DFT results

Compound; Symmetry; Theory; Formation energy from the elements [eV/atom]
tetragonal K2CdSnTe4; I-4; r2SCAN meta-GGA; -0.75